DFT results

10^20 cm⁻³ Ga-doped Si after growth at 1200 °C in 10^−2.5 bar of hydrogen followed by an anneal at 400 °C; VASP (PBEsol with hybrid band edges); log10 p (cm^-3) 20.00; solid solubility as log10(atoms/cm³) 20.04; dopant chemical potential relative to saturation -0.0254 eV
CuI:Li (N_Li = 10^15 cm⁻³, T_growth = 200 °C, anion share = 0.8); HSE (33% exact exchange) defect energies in mass action; log10 p (cm^-3) 20.06; dopant chemical potential relative to saturation -0.492 eV
CuGaO₂ (dopant: Mg, doping density: 10^20.48/cm³, growth: 1080 °C at anion share 0.75 and Cu share 0.5); our DFT code (r²SCAN); log10 p (cm^-3) 20.07; log₁₀ of the charge carried by compensating defects in e per cm³ 15.7
GaP–InP alloy (20% InP) doped with Be to 10^17 cm⁻³, grown at 850 °C, anion share 0.5 and a hydrogen partial pressure of 10^−1 bar, with a post-growth anneal at 550 °C; VASP (PBEsol); log10 p (cm^-3) 16.98; EA − EV 0.0380 eV; log₁₀ of the charge carried by compensating defects in e per cm³ 12.77; dopant chemical potential relative to saturation -1.01 eV
4H-SiC, doped with 10^20.2 cm⁻³ Al and 10^19.8 cm⁻³ Ge, grown at 2075 °C with anion share 0.9; our DFT code (r²SCAN); log10 p (cm^-3) 19.77; EA − EV 0.160 eV; log₁₀ of the charge carried by compensating defects in e per cm³ 15.82; dopant chemical potential relative to saturation -0.342 eV
GaSb doped to 10^20.05 cm⁻³ with zinc, grown at 700 °C in 10^−1 bar of hydrogen with the anion chemical potential a fraction 0 of the way from the anion-poor to the anion-rich limit, and subsequently annealed at 400 °C; VASP (PBEsol with hybrid band edges); log10 p (cm^-3) 20.05; EA − EV 0.0107 eV; log₁₀ of the charge carried by compensating defects in e per cm³ 17.58; solid solubility as log10(atoms/cm³) 20.13; dopant chemical potential relative to saturation -0.0430 eV
GaAs, doped with 10^18.8 cm⁻³ Be, grown at 800 °C with anion share 0.45; our DFT code (r²SCAN); log10 p (cm^-3) 18.80; solid solubility as log10(atoms/cm³) 20.52; dopant chemical potential relative to saturation -0.817 eV
silicon alloyed with 33% germanium and grown at 900 °C with 10^19.85 gallium atoms per cubic centimeter; VASP (PBEsol with hybrid band edges); log10 p (cm^-3) 19.85; log₁₀ of the charge carried by compensating defects in e per cm³ 14.79; solid solubility as log10(atoms/cm³) 19.99; dopant chemical potential relative to saturation -0.0720 eV